the aqueous oxidation of the Si-Ge bond of Si(OH)3-GeH3 (a cluster model of SiGe) by H2O2 with F⁻, 3 further explicit waters, etchant at 1 mol/L, its parts already together, multistep oxidation
functional: B3LYP-D4/C-PCM
remark: this method missed its lab check; ωB97M-V's barriers for Ge and SiGe are far above those from measured etch rates
Gibbs energy rise at 25 °C (between the two points that set ωB97M-V's barrier): 39.3 kJ/mol

theta-alumina, nitrogen–silicon complex ($\mathrm{N_{O}}$–$\mathrm{Si_{Al}}$), charge +1, spin 1/2, on the Al site with 4 O at a mean 1.77 Å and the O site with 3 Al at a mean 1.79 Å, about C1 symmetry, nucleus: O with 1 Si at 1.64 Å and 2 Al at 1.97 to 1.98 Å, 2.69 Å from the atom with the most spin
functional: PBEsol on HSE06 geometries
remark: the sign means little, as η is near 1
quadrupole coupling eQVzz/h of ¹⁷O: -3.62 MHz

AlH(CH$_{3}$)$_{2}$* → AlH(CH$_{3}$)* + CH$_{3}$* on I-precovered, Al-terminated Al$_{3}$Ta(110) (5.7 I/nm²), cell cross-section 1.4 nm^2
functional: RPBE//rev-vdW-DF2
remark: the layer rearranges into a higher form than its reference, and a lower one may exist; an adsorbed state may be short-lived; only an estimate, as no saddle converged; further bonds break past the saddle
reverse activation barrier from the separately adsorbed products: 0.09 eV

monoclinic (P21/c) HfO2 with Tb on 18.8% of the cation sites and compensating vacancies on 4.69% of the O sites, stress-free, one quasi-random Hf26Tb6O61 cell
functional: HSE06 on r²SCAN+rVV10 geometries
remark: not checked against measurements; 4f levels left out
calculated band gap (counting any defect levels): 5.43 eV

α-cristobalite SiO2(101) with 4.9 F per nm², reacted Zr(NMe2)4 (split into C6H18FN3Zr (with F from the slab, on O and Si) and C2H6N (on Si)), coverage 0.61 per nm²
functional: r²SCAN on r²SCAN+rVV10 geometries
remark: other products may be lower
shift of the vacuum level by the adsorbate (relative to the adsorbate-free surface): -1.50 eV

first transition state in the aqueous cleavage of the Si-O bond of Si-OH at a corner of the cage Si4O6, whose other corners bear H (a cluster model of SiO2) by OH⁻, 3 further explicit waters, etchant at 1 mol/L, associative path; at this point: Si-O forms and 2 H transfers
functional: ωB97M-V/SMD//B3LYP-D4
Si-O Wiberg bond order (bond to the leaving group): 0.88
intrinsic atomic orbital charge on the central Si: 1.87 e
intrinsic atomic orbital charge on the leaving O: -0.93 e
Si-O Wiberg bond order (forming bond): 0.25

H$_{3}$O⁺-assisted Si–O scission of Si(NH$_{2}$)$_{3}$-OSiH$_{3}$ (SiON cluster model) by H$_{3}$PO$_{4}$ in water, 3 additional explicit water molecules, 1 M preassociated etchant, associative pathway
functional: LC-ωPBE-D3(BJ)/SMD//B3LYP-D4
remark: this method missed its lab check
Gibbs energy of the third intermediate relative to the separated reactants (adduct, 25 °C): -150.1 kJ/mol
Gibbs energy of the fourth transition state relative to the separated reactants (Si-O breaks and H transfer, 25 °C): -74.2 kJ/mol
Gibbs energy of the product complex relative to the separated reactants (25 °C): -94.9 kJ/mol

Ru2Al3 (space group I4/mmm), free-standing 0.66 nm thick (101) film, 11 atomic layers, both faces Al-terminated and cut 0.58 Å above the next Al layer, 300 K, current along [010]
functional: r²SCAN
remark: not checked against measurements
ballistic conductance per width: 4.62 G₀/nm
ballistic conductance per cross-sectional area: 0.541 ×10¹⁵ S/m²
ratio to the bulk's ballistic conductance per area: 1.11
ratio to the bulk's conductivity (at the same constant relaxation time): 0.756

a-In–Ga–Zn–O with cation ratio In:Ga:Zn = 2:1:3, O atom (bonded to 1 Ga and 3 Zn; to 1 Ga and 2 Zn without the defect; 2.42 Å from the defect) at interstitial H (charge -1; as H on metal; nearest metals Ga at 1.6 Å, In at 1.9 Å, Zn at 2.7 Å, Zn at 3.0 Å and Ga at 3.2 Å)
functional: r²SCAN
remark: not checked against measurements; a learned potential made the glass; usually not the lowest form at this charge; without the cell's charged background, about 0.2 eV higher per unit of positive charge; with the core hole its sign may differ
initial-state O 1s binding-energy shift (relative to its element's mean in the defect-free film): -0.25 eV
initial-state O 1s binding-energy shift (relative to the same atom without the defect): -0.03 eV

Rh(100) surface under thermal ALD of Rh with [RhCl(CO)$_{2}$]2 and Si$_{2}$H$_{6}$ supplied in turn, doses: 10 Pa for 2 s then 100 Pa for 10 s, with 5 s purges
functional: a mean-field microkinetic model on rev-vdW-DF2 (worse than guessing on published processes)
remark: this model missed its lab check; the model has no sink for the precursor's carbon, so any that stays limits growth; some by-products' volatility is assumed; by-products leave only because the model's crowding weakens their binding; unlimited, CVD-like growth from an endless supply of gas
net Rh growth per cycle (300 °C): 120 atoms/nm²
net Rh growth per cycle (400 °C): 2600 atoms/nm²

silicon carbodiimide nitride (space group Aea2), ruthenium replacing carbon ($\mathrm{Ru_{C}}$)
functional: HSE06
remark: less sure for a partly filled d or f shell; the carriers may be the host's own; a charge may not be stable; the host's gap may be too narrow
transition level above valence band (-1/-2): 4.18 eV
transition level below conduction band (-1/-2): 1.61 eV
transition level above valence band (-2/-4): 5.30 eV
transition level below conduction band (-2/-4): 0.48 eV

SrF2(111), reaction Sr* + 2 F* + CF3COOH(g) → Sr vacancy + SrF(CF3COO)(g) + HF(g) at a top Sr atom (originally bonded to 7 F), 1.29 nm² cell
functional: RPBE//r²SCAN+rVV10
remark: r2SCAN+rVV10 missed its lab check on which materials etch
overall reaction energy per atom removed: 4.60 eV

aqueous-phase silicon–oxygen bond scission by H$_{2}$PO$_{4}$⁻ in silicon oxynitride modeled as the Si(NH$_{2}$)$_{2}$(OH)-OSiH$_{3}$ cluster, 3 extra explicit H2O, [etchant] = 1 M, associative pathway
functional: ωB97M-V/C-PCM//B3LYP-D4
remark: this method missed its lab check
Gibbs energy of the reactant complex relative to the separated reactants (25 °C): 15.8 kJ/mol
Gibbs energy of the first transition state relative to the separated reactants (Si-O forms and H transfer, 25 °C): 37.3 kJ/mol
Gibbs energy of the intermediate relative to the separated reactants (adduct, 25 °C): -22.0 kJ/mol
Gibbs energy of the second transition state relative to the separated reactants (Si-O breaks and H transfer, 25 °C): 41.7 kJ/mol
Gibbs energy of the product complex relative to the separated reactants (25 °C): 22.1 kJ/mol

gaseous Ti(CH2tBu)Cl3, name: trichloro(neopentyl)titanium
functional: ωB97X-D3(BJ)
Ti-C distance (center to ligand): 2.013 Å
Ti-Cl distance (center to ligand): 2.177 Å
smallest C-Ti-Cl angle: 103 degrees
largest C-Ti-Cl angle: 109 degrees
smallest Cl-Ti-Cl angle: 112 degrees
largest Cl-Ti-Cl angle: 113 degrees

gaseous Sb(tBu)Cl2, name: (tert-butyl)dichloroantimony
functional: binary-encounter-Bethe (BEB) theory on G0W0 levels//ωB97X-D3(BJ)
remark: this method missed its lab check
peak total electron-impact ionization cross section: 23.1 Å²

the reaction Al(N(CH3)2)I2* → AlI2* + N(CH3)2* on Al-terminated D023-ZrAl3(110)
functional: harmonic transition-state theory on RPBE//rev-vdW-DF2
log10 of the forward rate constant in s⁻¹ (200 °C): 8.0
log10 of the forward rate constant in s⁻¹ (300 °C): 8.9
log10 of the forward rate constant in s⁻¹ (400 °C): 9.6
log10 of the backward rate constant in s⁻¹ (300 °C, per site at unit coverages): 5.6
log10 of the reaction probability per collision from the gas (300 °C): 0.0

hydroxylated monoclinic ZrO$_{2}$(001) surface with a bridging OH density of 7.5 nm⁻², reaction O-H* + Ta(NtBu)(NEt2)3 → O-Ta(NtBu)(NEt2)2* + HNEt2 (first ligand exchange), periodic surface cell, 1.07 nm²
functional: rev-vdW-DF2//r²SCAN+rVV10
remark: not checked against measurements
adsorption energy before reaction (negative if bound): -1.38 eV
reaction energy (from the separated reactants to the separated products): -0.84 eV
reaction energy (from the separated reactants to the separated products, at the best site found): -2.10 eV
reaction energy (from the separated reactants to the adsorbed products, before desorption): -1.52 eV
desorption energy of the gaseous product: 0.68 eV

TiSi2 (space group Cmcm), Co migration by the vacancy mechanism, on Si's site, paired with a vacancy of Si, axes a < c < b
functional: r²SCAN
remark: not checked against measurements
solute-vacancy binding energy (positive if they attract): -0.18 eV

dinickel silicide (space group Pnma), $\mathrm{Al_{i}}$ migration, c > a > b
functional: optB86b-vdW on r²SCAN geometries
remark: not checked against measurements
migration barrier (along [010]): 1.11 eV
migration barrier (within the (100) plane): 1.31 eV
migration barrier (in all three dimensions): 1.45 eV
solution energy at the highest saddle (against bulk Al): 3.99 eV

molybdenum disilicide (space group I4/mmm), iron interstitial defect ($\mathrm{Fe_{i}}$)
functional: PBEsol on r²SCAN geometries
remark: not checked against measurements; may not be converged with the cell's size
solution energy (against bulk Fe): 3.36 eV

a 4-atom Ir cluster on bare monoclinic WO3(001), lowest form found, unreacted with the surface
functional: r²SCAN+rVV10
remark: this method missed its lab check
energy per atom relative to the bulk metal: 2.56 eV
binding energy per atom against free atoms (positive if bound): 5.02 eV
energy to split into adsorbed clusters of 2 and 2 atoms: 3.43 eV

unmodified ruthenium (0001), ordered monolayer of the carboxylic acid C12H22O2 (R-COOH → RCOO* + ½ H2, R = undec-10-enyl)
functional: rev-vdW-DF2
remark: this kind of calculation missed its lab check
packing density with the lowest energy per molecule (out of 3.97, 4.54 and 5.29): 4.54 molecules/nm²

SiO$_{2}$/Si(110), Si atom (bonded to 1 O at 1.62 Å and 3 Si at 2.33 to 2.34 Å; bonded to the added O; 9.0 Å into the Si from the interface) at interstitial O (charge 0; 7.9 Å into the Si from the interface) in a stack
functional: HSE06 ΔSCF
remark: atoms' shifts narrowly missed their lab check; one small model of the interface; the frozen core made Si's shifts 12% too large in test molecules
core-level Si 2p binding-energy shift (relative to the same atom without the defect): 0.57 eV

Sb-substituted CdTe (F-43m, 3.12% Sb occupancy on the Te site, 4.5×10²⁰ cm⁻³), ordered neutral dopants, r2SCAN+rVV10 lattice parameters of the pristine host, spin-orbit coupling neglected
functional: r²SCAN
remark: the same calculation in HSE06 missed its lab check; the mass is rough, as the band is strongly mixed
optical effective mass of the holes: 0.619 m_e
unscreened plasma energy: 1.00 eV

Nb$_{4}$N$_{3}$ (space group I4/mmm), manganese diffusion via vacancies, substitutional on the Nb site, paired with V_Nb
functional: optB86b-vdW on r²SCAN geometries
remark: not checked against measurements
solute-vacancy binding energy (positive if they attract): 0.06 eV

HF$_{2}$⁻-mediated Ti–O bond cleavage in the TiF$_{3}$-OSi(OH)$_{3}$ cluster model of titanium silicate in aqueous solution, 3 added explicit waters, c(etchant) = 1 mol/L, via initial addition of the new group to the metal
functional: ωB97M-V/C-PCM//B3LYP-D4
remark: this method missed its lab check; the metal has fewer neighbors than in many solids, so may react far more easily than its film; the metal may hold too few waters; ωB97M-V's barriers on metals are below measured ones; forms with a further bridge, which can be much lower, were left out
Gibbs energy barrier at 25 °C (largest rise from the reactants or any minimum reached first): 40.7 kJ/mol
log10 of the Eyring rate per bond in s⁻¹ (25 °C, 1 mol/L of etchant): 5.7

vacancy-compensated La-doped HfO$_{2}$ (monoclinic, P21/c) with 6.25% La on cation sites and 1.56% vacancies on O sites, coherent with the (001) plane of the polar phase at +2% biaxial strain, in its own most stable orientation, one SQS supercell (Hf$_{30}$La$_{2}$O$_{63}$)
functional: r²SCAN+rVV10
mean in-plane stress (positive if tensile): -0.4 GPa

V solute atom at the [001] symmetric tilt Σ5 (210) grain boundary in face-centred cubic Cu, solute concentration at the boundary of 1 atom/0.86 nm²
functional: PBEsol
remark: only its sign in r2SCAN was checked against measurements
Rice-Wang change in the work of separation per solute atom (negative if embrittling) (solute at its most stable site on either fracture surface): -0.09 eV

Ruddlesden-Popper Sr4Hf3O10, (001) film at -2% biaxial strain, space group P21/c, the ideal Ruddlesden-Popper cell's axes a ≤ b
functional: PBEsol
remark: the same calculation in PBEsol on the r2SCAN+rVV10 structure missed its lab check; the Ruddlesden-Popper cell can't hold tilts that may lower it
optical permittivity along a: 4.28
optical permittivity along b: 4.28
optical permittivity along c: 4.33

magnesium oxide, zinc replacing magnesium ($\mathrm{Zn_{Mg}}$), charge +1, spin 1/2, about D2h symmetry, nucleus: Zn with 6 O at 2.02 to 2.13 Å, part of the defect, 2.02 Å from the atom with the most spin
functional: DD-PBE0 on HSE06 geometries
net spin on the atom (in its Voronoi cell): 0.106 electrons

a-In–Ga–Zn–O with cation ratio In:Ga:Zn = 1:4:1, Ga atom (with a share of the trapped electrons; neighbours O at 1.84, 1.92 and 2.01 Å; nearest metal In at 2.61 Å; 2.63 Å from the defect) at interstitial H (charge -1; as a hydroxyl; nearest metals Ga at 2.5 Å, Ga at 2.6 Å, In at 2.8 Å, Ga at 2.8 Å and Ga at 3.6 Å)
functional: r²SCAN
remark: such values missed their lab check; a learned potential made the glass; metals trap two of the electrons, and in HSE06 such forms are almost never as stable as charge +1
quadrupole coupling C_Q of ⁷¹Ga: -23.7 MHz
field-gradient asymmetry η: 0.70

Rh atom dissolved interstitially in amorphous Zn$_{2}$SiO$_{4}$, charge state -1, averaged over the lowest-energy site in each cell
functional: r²SCAN
remark: this method missed its lab check; a learned potential made the glass
distance from Rh to its nearest atom: 2.04 Å